DFT results

hexagonal RbFeCl3 (space group No. 194), (10-10) surface, 12.2 Å film / DFT-PBEsol / WF 3.85 eV
trigonal Pt3SSe5 (space group No. 157), sheet, 3 layers / PBE+D3(BJ) (remark: doubtful) / WF 4.91 eV